Computed values

4H-carborundum (P63mc, No. 186), Nb atom occupying a Si lattice site, 4H, site Si_k, q = -1, 2S = 2 by HSE06 (remark: rough, as its electronic state depends on the k-points) => on-site force constant of Nb (softest direction) 13.0 eV/Å², on-site force constant of Nb (intermediate direction) 27.1 eV/Å², on-site force constant of Nb (stiffest direction) 27.1 eV/Å²